Calculations on Lu3Os4Si13 (Pm-3n) with r2SCAN meta-GGA yield a number of electrons in occupied 3p states per Si atom of 2.7 and a silicon 3p band centre (filled states only, Fermi level at zero) of -4.03 eV.
Calculations on La8PtCu2 (C2/m) with r2SCAN meta-GGA yield a number of electrons in occupied 3d states per Cu atom of 9.6 and a copper 3d band centre (filled states only, Fermi level at zero) of -3.21 eV.
With r2SCAN meta-GGA, we obtain for SrCa2WO6 (R-3) a number of electrons in occupied 5d states per W atom of 3.0, a centre of gravity of the occupied W 5d states with respect to the top of the valence band of -3.81 eV, a number of electrons in occupied 2p states per O atom of 5.1 and a centre of gravity of the occupied O 2p states with respect to the top of the valence band of -1.69 eV.
Calculations on Ba2InGa2 (C2/c) with r2SCAN meta-GGA yield a number of electrons in occupied 5p states per Ba atom of 5.9, a barium 5p band centre (filled states only, Fermi level at zero) of -14.08 eV, a number of electrons in occupied 5s states per In atom of 1.4, an indium 5s band centre (filled states only, Fermi level at zero) of -5.08 eV, a number of electrons in occupied 5p states per In atom of 2.4 and an indium 5p band centre (filled states only, Fermi level at zero) of -1.89 eV.
Calculations on C12H12CdCl2N2O2 (P-1) with r2SCAN+rVV10 yield a number of electrons in occupied 2p states per C atom of 2.7, a centre of gravity of the occupied C 2p states with respect to the top of the valence band of -4.97 eV, a number of electrons in occupied 2p states per O atom of 4.4, a centre of gravity of the occupied O 2p states with respect to the top of the valence band of -4.63 eV, a number of electrons in occupied 3p states per Cl atom of 5.7 and a centre of gravity of the occupied Cl 3p states with respect to the top of the valence band of -1.40 eV.
Calculations on GdScGeH (I4/mmm) with r2SCAN meta-GGA yield a number of electrons in occupied 4s states per Ge atom of 1.4, a germanium 4s band centre (filled states only, Fermi level at zero) of -8.34 eV, a number of electrons in occupied 4p states per Ge atom of 3.2, a germanium 4p band centre (filled states only, Fermi level at zero) of -1.95 eV, a number of electrons in occupied 1s states per H atom of 1.1 and a hydrogen 1s band centre (filled states only, Fermi level at zero) of -4.69 eV.
With r2SCAN+rVV10, we obtain for KLi2LaI6 (R3) a number of electrons in occupied 3p states per K atom of 6.0, a centre of gravity of the occupied K 3p states with respect to the top of the valence band of -12.53 eV, a number of electrons in occupied 5d states per La atom of 1.7, a number of electrons in occupied 4f states per La atom of 0.2, a centre of gravity of the occupied La 4f states with respect to the top of the valence band of -0.69 eV and a number of electrons in occupied 5p states per I atom of 5.5.
Calculations on ordered NaTaSe0.5S1.5 (P3m1) with r2SCAN meta-GGA yield a number of electrons in occupied 5d states per Ta atom of 4.0, a centre of gravity of the occupied Ta 5d states with respect to the top of the valence band of -3.51 eV, a number of electrons in occupied 4p states per Se atom of 4.6, a centre of gravity of the occupied Se 4p states with respect to the top of the valence band of -4.38 eV, a number of electrons in occupied 3p states per S atom of 4.7 and a centre of gravity of the occupied S 3p states with respect to the top of the valence band of -4.80 eV.
Calculations on Y3Au4Ge2Si2 (Immm) with r2SCAN meta-GGA yield a number of electrons in occupied 4d states per Y atom of 2.2, an yttrium 4d band centre (filled states only, Fermi level at zero) of -3.04 eV, a number of electrons in occupied 5d states per Au atom of 9.6, a gold 5d band centre (filled states only, Fermi level at zero) of -5.65 eV, a number of electrons in occupied 4s states per Ge atom of 1.4 and a germanium 4s band centre (filled states only, Fermi level at zero) of -9.28 eV.
Calculations on LiFe(AsO4)(CO3) (P1) with r2SCAN+U yield a number of electrons in occupied 3d states per Fe atom of 5.6, a centre of gravity of the occupied Fe 3d states with respect to the top of the valence band of -5.62 eV, a number of electrons in occupied 2p states per C atom of 1.3, a centre of gravity of the occupied C 2p states with respect to the top of the valence band of -5.96 eV, a number of electrons in occupied 4s states per As atom of 0.5 and a centre of gravity of the occupied As 4s states with respect to the top of the valence band of -8.67 eV.
With r2SCAN meta-GGA, we obtain for Ca2PtSnO6 (P2_1/c) a number of electrons in occupied 2p states per O atom of 5.1 and a centre of gravity of the occupied O 2p states with respect to the top of the valence band of -3.13 eV.
With r2SCAN meta-GGA, we obtain for La2Mn2O3Se2 (I4/mmm) a number of electrons in occupied 2p states per O atom of 4.9, a centre of gravity of the occupied O 2p states with respect to the top of the valence band of -3.94 eV, a number of electrons in occupied 4p states per Se atom of 4.9 and a centre of gravity of the occupied Se 4p states with respect to the top of the valence band of -3.03 eV.
With r2SCAN meta-GGA, we obtain for RbSbO(OH)4 (P-1) a number of electrons in occupied 4p states per Rb atom of 6.0, a centre of gravity of the occupied Rb 4p states with respect to the top of the valence band of -8.00 eV, a number of electrons in occupied 5s states per Sb atom of 0.7, a centre of gravity of the occupied Sb 5s states with respect to the top of the valence band of -7.88 eV, a number of electrons in occupied 5p states per Sb atom of 1.1 and a centre of gravity of the occupied Sb 5p states with respect to the top of the valence band of -4.28 eV.
Calculations on Sc3RhPd2Sn3 (P-62m) with r2SCAN meta-GGA yield a number of electrons in occupied 5s states per Sn atom of 1.4, a tin 5s band centre (filled states only, Fermi level at zero) of -8.07 eV, a number of electrons in occupied 5p states per Sn atom of 3.0 and a tin 5p band centre (filled states only, Fermi level at zero) of -3.15 eV.
With r2SCAN+rVV10, we obtain for Na3Ba2YbBiSb2 (Amm2) a number of electrons in occupied 5p states per Ba atom of 6.0, a centre of gravity of the occupied Ba 5p states with respect to the top of the valence band of -14.54 eV, a number of electrons in occupied 5d states per Yb atom of 1.5, a number of electrons in occupied 4f states per Yb atom of 13.9, a centre of gravity of the occupied Yb 4f states with respect to the top of the valence band of -0.05 eV and a number of electrons in occupied 6s states per Bi atom of 1.7.
With r2SCAN meta-GGA, we obtain for HfRu2Al10 (Cmcm) a number of electrons in occupied 5d states per Hf atom of 3.1, a hafnium 5d band centre (filled states only, Fermi level at zero) of -2.35 eV, a number of electrons in occupied 4d states per Ru atom of 7.7, a ruthenium 4d band centre (filled states only, Fermi level at zero) of -3.03 eV, a number of electrons in occupied 3p states per Al atom of 2.1 and an aluminum 3p band centre (filled states only, Fermi level at zero) of -4.23 eV.